{"formula": "CrHgO2", "sg": "R-3m", "xc": "PBEsol", "density of electronic states g(E) within roughly 0.2 eV on either side of the Fermi level [states/eV per atom]": 0.526, "average vF [10⁵ m/s]": 2.786, "spin polarization ratio near the Fermi energy [%]": 85.56, "max. atomic spin moment ms [Bohr magnetons]": 2.334}
{"formula": "Sn2SSe", "sg": "P-4m2, #115", "xc": "PBEsol+SOC", "density of electronic states g(E) within roughly 0.2 eV on either side of the Fermi level [states/eV per atom]": 0.570}